Simulation summary

r2SCAN meta-GGA run on barium iridium trioxide (space group Cmcm, No. 63) finished: Ir-site Vzz = 5.21 ×10²¹ V/m², asymmetry parameter of the electric field gradient at Ir = 0.52
r2SCAN meta-GGA run on Ag₃GeF₇ (space group Cm, No. 8) finished: rms vibrational amplitude of F in the a direction at 298 K = 0.173 Å, rms displacement of F along the b axis at 298 K = 0.180 Å, rms displacement of F along c at 298 K = 0.190 Å